Calculated properties

amorphous HfO2 with 6.7 OH per nm², carrying the product of O-H* + RuCp2 → O-Ru(C5H5)* + CpH, reaction Ru(C5H5)* + H2 → RuH* + CpH, cell footprint 1.19 nm²
functional: ωB97M-V//r2SCAN+rVV10
remark: not checked against measurements; a structure isn't fully relaxed; one patch of a glass that a learned potential made; the reference surface relaxed to a lower form
overall reaction energy, separated reactants to separated products: 3.56 eV

dried amorphous SiO2 with 1.4 × 10¹⁴ free OH/cm² and strained, exposed surface Si, reaction Ru(tmm)(CO)3 → Ru(tmm)(CO)2* + CO (Ru(tmm)(CO)3 = tricarbonyl(trimethylenemethane)ruthenium) at a full inhibitor layer of aniline (bound by aniline → C6H6N* + H*; 1.4 per nm²), supercell area 1.45 nm², p_gas = 10 Pa
functional: transition-state theory on ωB97M-V//r2SCAN+rVV10
remark: not checked against measurements; an unconfirmed saddle; one patch of a glass that a learned potential made; the slab has a lower form; with estimated vibrations
log10 of the net turnover frequency in s⁻¹ at 150 °C, neglecting competing reactions: -13.8
log10 of the net turnover frequency in s⁻¹ at 250 °C, neglecting competing reactions: -11.3
log10 of the net turnover frequency in s⁻¹ at 350 °C, neglecting competing reactions: -9.7

InGaZnO4 in a low-density amorphous state at 4.75 g/cm³, In atom (bonded to 5 O; 2.80 Å from the defect) at interstitial H (charge +1; as a hydroxyl; nearest metals Ga at 2.6 Å, In at 2.8 Å, Ga at 2.9 Å, Zn at 3.0 Å and Zn at 3.4 Å)
functional: LAK on r2SCAN geometries
remark: such values missed their lab check, which had only other elements; a learned potential made the glass
¹¹⁵In quadrupolar coupling constant C_Q: 190 MHz

adsorbed Pt monomer on two Pt monolayers grown pseudomorphically on Ru(0001)
functional: transition-state theory on RPBE with r2SCAN+rVV10's prefactor
remark: not checked against measurements; the added element's arrangement is assumed
per-path rate constant for hopping in the lowest-barrier direction at 25 °C: 2.7e+08 s⁻¹
per-path rate constant for hopping in the lowest-barrier direction at 100 °C: 1.6e+09 s⁻¹
per-path rate constant for hopping in the lowest-barrier direction at 250 °C: 1.2e+10 s⁻¹
per-path rate constant for hopping in the lowest-barrier direction at 400 °C: 3.7e+10 s⁻¹